## α-calcium fluoride, substitutional Sc on the Ca site (ScCa)
DD-RSH-CAM results
distance between Sc and its nearest neighbor F in the +1 charge state: 2.15 angstrom
displacement of Sc from the lattice site in charge state +1: 0.01 angstrom
distance between Sc and its nearest neighbor F in the 0 charge state: 2.32 angstrom
displacement of Sc from the lattice site in charge state 0: 0.00 angstrom
distance between Sc and its nearest neighbor F in the -2 charge state: 2.32 angstrom
displacement of Sc from the lattice site in charge state -2: 0.16 angstrom